1. Pd2Si in P-62m, 0.2 at.% excess Pd: r²SCAN + transition-state theory with r²SCAN vibrations (remark: this method missed its lab check on diffusion in compounds; the vibrations may not be converged with the k-points; may not be converged with the cell's size; the crystal distorts easily, so it may depend on the cell; may be far off, as the crystal is nearly unstable; a lower path may exist) log10 of the net-transport (not tracer) diffusivity of whole formula units in cm²/s at 100 °C (along c) -14.2, log10 of the net-transport (not tracer) diffusivity of whole formula units in cm²/s at 300 °C (along c) -10.8, log10 of the net-transport (not tracer) diffusivity of whole formula units in cm²/s at 400 °C (along c) -9.9, prefactor of the net-transport (not tracer) diffusivity of whole formula units (along c) 2e-05 cm²/s
2. CoSi2 in Fm-3m, stoichiometric crystal: RPBE + transition-state theory with r²SCAN vibrations (remark: the same calculation in r2SCAN missed its lab check on diffusion in compounds; the vibrations may not be converged with the k-points; a lower path may exist) log10 of the net-transport (not tracer) diffusivity of whole formula units in cm²/s at 100 °C -47.7, log10 of the net-transport (not tracer) diffusivity of whole formula units in cm²/s at 300 °C -32.2, log10 of the net-transport (not tracer) diffusivity of whole formula units in cm²/s at 400 °C -27.6